According to r2SCAN+U, IrMnBaO6 (P312, no. 149) has a shear modulus of 41.1 GPa, a Young's modulus of 109 GPa, a Poisson ratio of 0.32, a density of 6.13 g/cm³, a hydrostatic bulk modulus of 97.7 GPa and a universal anisotropy index of 1.0.